Computed values

| Crystal | Space group | Functional | Computed band gap [eV] | experiment |
|---|---|---|---|---|
| PbSe3 | P2_1/m | GW (G₀W₀@HSE06) | 0.66 | - |
| KPdPaTe3 | Cmcm | hybrid DFT (HSE06) | 1.04 | - |
| Ca4N4Ti | P-1 | GW (G₀W₀@r2SCAN) | 2.61 | - |
| Cr3Nb2O16Ti3 | P1 | hybrid DFT (HSE06) | 1.94 | - |
| Cu3NbPd12 | P4/mmm | DFT (r2SCAN) | 0.00 | - |
| ordered BaTe0.75S0.25 | P2/c | r2SCAN+rVV10 | 1.90 | - |
| B10Cs2Na2O17 | C2/c | hybrid DFT (HSE06) | 6.46 | - |
| C10H10F2S2 | P-1 | hybrid DFT (HSE06) | 4.21 | - |
| CuGa3Rh4 | Pmmm | DFT (r2SCAN) | 0.00 | - |
| PbTiO3 | P21/m | hybrid DFT (HSE06) | 4.07 | - |
| As2MgPbZn | P3m1 | hybrid DFT (HSE06) | 0.35 | - |
| LaInGe | P3m1 | DFT (r2SCAN) | 0.00 | - |
| GaNTi3 | P4/mbm | DFT (r2SCAN) | 0.00 | - |
| Na2Ga2GeS6 | Fdd2 | hybrid DFT (HSE06) | 3.86 | band gap 3.29 eV (orthorhombic) |
| GeRu5Sc2Si2 | P4/mbm | hybrid DFT (HSE06) | 0.00 | - |
| Au2K2Te4Th | C2/m | hybrid DFT (HSE06) | 0.88 | - |
| Na2O3Pb2 | C2/m | hybrid DFT (HSE06) | 2.30 | - |
| Br4Cl3SeTa3 | P3m1 | hybrid DFT (HSE06) | 1.64 | - |
| TlClO4 | Pnma | hybrid DFT (HSE06) | 6.21 | - |
| CaIn4MnO8 | R3m | hybrid DFT (HSE06) | 0.60 | - |
| Br7Cs3Pb2 | I4/mmm | r2SCAN+rVV10 | 2.31 | - |
| AgO2Rb | Cmcm | hybrid DFT (HSE06) | 2.75 | - |
| Co2SiZn3 | Fd-3m | hybrid DFT (HSE06) | 0.00 | - |
| rhombohedral pyrochlore La3O14Sb3Zn2 | - | DFT (r2SCAN) | 2.95 | - |